Calculated properties

When MoHf₂O₆ (space group Pbcn, no. 60) is calculated with r2SCAN+U (remark: the magnetic order is undecided), the net moment is 0.22 μB/atom.
When HfPtO₄ (space group Imma, no. 74) is calculated with fully quasi-harmonic phonons in HSE06 (with r2SCAN's k-mesh correction), the mean linear thermal expansion at 300 K in the full quasi-harmonic approximation by HSE06 is 3.1 10⁻⁶/K.
We ran r²SCAN on Sn₇Al₂Pt₃Lu₄Dy₆Ce₂O₄₂ (space group P3̄m1, no. 164) and found that its shear modulus is 102 GPa and its Young's modulus is 262 GPa.
We ran r²SCAN on SnZr₂Ba₄TeO₁₂ (space group R3, no. 146) and found that its volume is 15.0 Å³/atom.
When cinnabar-type HgTe is calculated with G0W0 with spin-orbit coupling, the calculated band gap is 0.94 eV. When HgTe (phase not stated) is measured, the band gap is 0.0 eV (zero-gap material).
When the (110) facet of ZnMg₂Sc₆ (space group I4/mmm, no. 139) is calculated with LDA, the work function is 3.50 eV.
When the (011̄5) facet of L1₁-ordered CuPt is calculated with r²SCAN, the work function is 5.00 eV.
When Sr₂CsAs (space group R3̄m, no. 166) is calculated with r2SCAN+rVV10, the energy of formation is -0.74 eV/atom.
When the (100) facet of Cu₂BaO₄ (space group P4/mnc, no. 128) is calculated with r2SCAN+rVV10, the surface energy is 0.52 J/m2.
We ran r²SCAN on LaWN3 (space group R3c) (temperature: 300) and found that its lattice thermal conductivity in its best direction at 300 K by the Boltzmann equation in r2SCAN is 7.83 W/(m K), its mean lattice thermal conductivity with one isotope of each element at 300 K by the Boltzmann equation in r2SCAN is 7.52 W/(m K), its share of the heat-carrying phonons' scattering that is by four-phonon collisions at 300 K by the Boltzmann equation in r2SCAN is 5.6 %, its free path beyond which half of the heat is carried at 300 K by the Boltzmann equation in r2SCAN is 15.2 nm, its lattice thermal conductivity along a at 300 K by the Boltzmann equation in r2SCAN is 7.83 W/(m K) and its lattice thermal conductivity along b at 300 K by the Boltzmann equation in r2SCAN is 7.83 W/(m K).
We ran r2SCAN+rVV10 on TcMo₂ (space group P3̄m1, no. 164) and found that its energy of formation is 0.06 eV/atom.
When the (111) facet of Te₃Se (space group C2/m, no. 12) is calculated with r2SCAN+rVV10, the surface energy is 0.24 J/m2.